ZnCdSi₂P₃As in P1, #1 by HISS => computed smallest direct gap 2.292 eV
SnPtS2TeSe in C2/m, +2.4% uniaxial strain along [010] by rVV10 (remark: without LO-TO splitting) => highest zone-center phonon frequency 280 cm-1